{"formula": "L12 ZnPt3", "case": "(111) slab, terminated by ZnPt3 over ZnPt3", "xc": "DFT-r2SCAN", "tensile surface stress averaged over directions [N/m]": 3.1}
{"formula": "YAu3Si2", "sg": "C2/m", "case": "(100) surface, ending in Si over Au", "xc": "DFT-r2SCAN", "tensile surface stress averaged over directions [N/m]": -0.4}